We ran DFT (PBEsol) on S_I (site 1 of 2) in tetragonal ordered CuI0.75Cl0.25 (P-42m) (under -1% of biaxial strain in the (001) plane (on the ordered crystal's own axes), 8.33% S) and found that its lattice parameter along the a axis is 5.733 Å, its average distance from the dopant site to its 4 nearest neighbors is 2.174 Å and its ΔV_atom/V_atom is -1.964 %.
When monoclinic ordered K0.5Na0.5NbS3 (Cm) is calculated with DFT (PBEsol), the lattice parameter along the a axis is 8.763 Å, the lattice constant b is 8.772 Å, the c-axis lattice parameter is 5.735 Å, the ρ_calc is 3.317 g cm⁻³, the average nearest-neighbor distance is 2.466 Å and the lattice angle β of the conventional cell is 90.30 degrees.